crystal, space group, system, method, remark, result
2H-tungsten(IV) telluride, -, tantalum-for-tungsten substitution (TaW), r²SCAN+rVV10 with HSE06 band edges, -, transition level above valence band (0/-1) 0.08 eV; transition level below conduction band (0/-1) 1.16 eV
2H-tungsten(IV) sulfide, P6_3/mmc, "thulium-for-tungsten substitution (TmW), under the most favorable growth conditions for the defect", r²SCAN+rVV10 with HSE06 band edges, further charges may be stable, formation energy with Fermi level at valence band top (charge +1) 4.22 eV; formation energy with Fermi level at valence band top (charge 0) 3.88 eV; formation energy with Fermi level at valence band top (charge -1) 4.10 eV